{"compound": "Ba2CdS3", "space_group": "Pnma", "method": "r2SCAN+rVV10", "first-neighbor distance r(Cd–S) [angstrom]": 2.52, "first-neighbor distance r(Ba–S) [angstrom]": 3.11}
{"compound": "orthorhombic Rh2CaB2", "space_group": "Fddd, #70", "method": "r2SCAN", "first-neighbor distance r(Rh–B) [angstrom]": 2.06, "first-neighbor distance r(Ca–B) [angstrom]": 2.99}
{"compound": "alpha-Sn2P2O7", "method": "r2SCAN", "first-neighbor distance r(P–O) [angstrom]": 1.51, "first-neighbor distance r(Sn–O) [angstrom]": 2.11}
{"compound": "trigonal Bi3Mn4O15N", "space_group": "P312, #149", "method": "r2SCAN+U+rVV10", "first-neighbor distance r(N–O) [angstrom]": 1.25, "first-neighbor distance r(Mn–O) [angstrom]": 1.85, "first-neighbor distance r(Bi–O) [angstrom]": 2.12}
{"compound": "orthorhombic V6O13", "space_group": "Fmmm, #69", "method": "r2SCAN", "first-neighbor distance r(V–O) [angstrom]": 1.64}
{"compound": "monoclinic Y4N2SeS2", "space_group": "C2/m, #12", "method": "r2SCAN", "first-neighbor distance r(Y–N) [angstrom]": 2.15, "first-neighbor distance r(Y–S) [angstrom]": 2.72, "first-neighbor distance r(Y–Se) [angstrom]": 2.88}
{"compound": "cotunnite-type SnCl2", "method": "r2SCAN+rVV10", "first-neighbor distance r(Sn–Cl) [angstrom]": 2.64}
{"compound": "monoclinic Cu3AsSeS3", "space_group": "Cm, #8", "method": "r2SCAN", "first-neighbor distance r(Cu–S) [angstrom]": 2.26, "first-neighbor distance r(As–S) [angstrom]": 2.27, "first-neighbor distance r(As–Se) [angstrom]": 2.40}
{"compound": "triclinic Cr2SrBa2O8", "space_group": "P1, #1", "method": "r2SCAN+U", "first-neighbor distance r(Cr–O) [angstrom]": 1.68, "first-neighbor distance r(Sr–O) [angstrom]": 2.57, "first-neighbor distance r(Ba–O) [angstrom]": 2.60}
{"compound": "rhombohedral AlFeF6", "space_group": "R-3, #148", "method": "r2SCAN+U", "first-neighbor distance r(Al–F) [angstrom]": 1.81, "first-neighbor distance r(Fe–F) [angstrom]": 1.94}
{"compound": "Ca2PtRhO6", "space_group": "C2/m", "method": "r2SCAN", "first-neighbor distance r(Rh–O) [angstrom]": 1.95, "first-neighbor distance r(Pt–O) [angstrom]": 2.00, "first-neighbor distance r(Ca–O) [angstrom]": 2.32}
{"compound": "hexagonal V2Fr3Br9", "space_group": "P6_3/mmc, #194", "method": "r2SCAN+U+rVV10", "first-neighbor distance r(V–Br) [angstrom]": 2.47, "first-neighbor distance r(Fr–Br) [angstrom]": 3.79}
{"compound": "Sr2DyMoO6", "space_group": "P21/c", "method": "r2SCAN+U", "first-neighbor distance r(Mo–O) [angstrom]": 1.93, "first-neighbor distance r(Dy–O) [angstrom]": 2.21, "first-neighbor distance r(Sr–O) [angstrom]": 2.51}
{"compound": "orthorhombic SnCa2O4", "space_group": "Imma, #74", "method": "r2SCAN", "first-neighbor distance r(Sn–O) [angstrom]": 2.04, "first-neighbor distance r(Ca–O) [angstrom]": 2.19}
{"compound": "Ca3FeN3", "space_group": "P63/m", "method": "r2SCAN", "first-neighbor distance r(Fe–N) [angstrom]": 1.76, "first-neighbor distance r(Ca–N) [angstrom]": 2.44}
{"compound": "trigonal CdMg4Te5", "space_group": "P3m1, #156", "method": "r2SCAN+rVV10", "first-neighbor distance r(Mg–Te) [angstrom]": 2.78, "first-neighbor distance r(Cd–Te) [angstrom]": 2.82}